Computed values

formula, system, functional, remark, result
AlMe2Cl adsorbed on bare Cu(110), "coverage 0.93 per nm², intact", rev-vdW-DF2, the same calculation in r2SCAN+rVV10 missed its lab check, energy of adsorption from one-half of an isolated [(CH3)2AlCl]2 molecule -0.87 eV
BH3 on partially silylated alpha-cristobalite SiO2(101) with 2.4 OSiMe3 and 2.4 OH per nm², "adsorbed as the whole molecule, 0.61 per square nanometre", RPBE-D3//r²SCAN+rVV10, "not checked against measurements; distant slab atoms move, so it may depend on the cell's size; one of several forms of this termination; at best metastable, as a reacted form is lower in r2SCAN+rVV10", energy of adsorption from half an isolated B2H6 molecule 0.38 eV
individual Kr atom on an unsupported graphene layer without defects, -, rev-vdW-DF2 on r²SCAN+rVV10 geometries, r2SCAN+rVV10 missed its lab check on the few such cases measured, physisorption energy (negative if bound) -0.119 eV
atomic Cl on the Ir(111) surface, "1.7 Cl atoms/nm², most stable site", RPBE on rescaled rev-vdW-DF2 geometries, the same calculation in rev-vdW-DF2 missed its lab check on pure metals, "adsorption energy (Cl taken from gaseous HCl minus ½ H2, negative if exothermic) -0.38 eV"
"AlMe3 adsorbed on Co(0001), with a full layer of H in fcc hollows", "adsorbed as the whole molecule, 1.19 per square nanometre", vdW-DF2, not checked against measurements, adsorption energy with respect to half a free trimethylaluminum dimer -0.25 eV
Al(CH3)3 on a clean InP(110) slab, "adsorbed as the whole molecule, 0.68 per square nanometre", ωB97M-V//r²SCAN+rVV10, the same calculation in r2SCAN+rVV10 missed its lab check, adsorption energy with respect to half a free trimethylaluminum dimer -0.90 eV
"AlMe3 adsorbed on fluorinated β-Ga2O3(010), with 2.9 terminal F and 8.7 bridging F per nm²", "coverage 0.73 per nm², intact", r²SCAN+rVV10, "not checked against measurements; partly dissociated, with a bond stretched by over 18%; the surface is metastable, as it has a lower form; at best metastable, as a reacted form is lower in r2SCAN+rVV10", adsorption energy with respect to half a free trimethylaluminum dimer -1.57 eV
AlCl3 on pristine freestanding graphene, "adsorbed as the whole molecule, 0.77 per square nanometre", r²SCAN+rVV10, not checked against measurements, energy of adsorption from half an isolated Al2Cl6 molecule 0.20 eV
one Ne atom on free-standing graphene with a 21.8° tilt boundary of pentagons and heptagons, -, HSE06-D3(BJ) on r²SCAN+rVV10 geometries, r2SCAN+rVV10 missed its lab check on the few such cases measured, physisorption energy (negative if bound) -0.032 eV
AlMe3 adsorbed on Ge(110) with one H on each top Ge atom, "adsorbed as the whole molecule, 0.74 per square nanometre", ωB97M-V//r²SCAN+rVV10, not checked against measurements, adsorption energy with respect to half a free trimethylaluminum dimer -0.02 eV
"one H2 molecule on free-standing monolayer 1H-WSe2 with two Se vacancies, one in each face and as close as they can be", -, HSE06-D3(BJ) on r²SCAN+rVV10 geometries, r2SCAN+rVV10 missed its lab check on the few such cases measured; the molecule can also react with the sheet, physisorption energy (negative if bound) -0.115 eV
bare GaAs(111)B-(2×2), "reaction GaCH3(g) → GaCH3* (adsorption of a growth species), surface cell area 1.66 nm²", ωB97M-V//r²SCAN+rVV10, not checked against measurements; a bond of the slab itself opens, adsorption energy E_ads (negative if bound) -1.77 eV